DFT-PBEsol run on HgZnC4N4Se4 (P1), neutral N vacancy, 28-atom cell, from the pure elements (remark: doubtful: it relaxed to a cell whose proportions differ from the given one's by over 8%) finished: defect formation energy = 3.1 eV